Task: estimate the DFT (PBEsol) result for trigonal Cd2Hg2Se3Te in #156.
Answer: formation energy -0.35 eV per atom

Q: What does DFT (LDA) give for hexagonal Ta2WMoSe8 in #187 (remark: doubtful: it includes the strain energy of another functional's geometry)?
A: The formation energy is -0.73 eV per atom.